r2SCAN+rVV10 predicts that Mn14Ni8Si7 in Fm-3m has an E_f of -0.38 eV atom⁻¹.
r2SCAN+rVV10 predicts that Tl2PbO2 in Pna21 has a K_0 of 24 GPa.